Calculated properties

* w-AlN, defect pair of a Ge-on-Al substitution and a Li-on-Al substitution, charge 0, spin 1/2, about Cs symmetry, nucleus: Al with 4 N at 1.89 to 1.90 Å, 2.82 Å from the atom with the most spin: PBEsol on HSE06 geometries (remark: the isotropic part lacks core polarization) isotropic ²⁷Al HFCC 7.00 MHz, axial part b of the aluminum-27 hyperfine interaction (A∥ = A_iso + 2b) 0.44 MHz
* a-In-Zn-O (cation ratio In:Zn = 1:2), O atom (neighbours Zn at 1.92 Å (which has 3 O), Zn at 1.93 Å (4 O), Zn at 1.97 Å (4 O), Zn at 2.13 Å (5 O); 3.31 Å from the defect) at an O vacancy (charge +2; the missing O was bonded to 1 In and 3 Zn; nearest metals Zn at 2.3 Å, In at 2.4 Å, Zn at 2.8 Å, Zn at 2.9 Å and Zn at 3.0 Å): HSE06 on r2SCAN geometries (remark: such values missed their lab check; a learned potential made the glass) C_Q(¹⁷O) 2.72 MHz, electric field gradient asymmetry parameter 0.61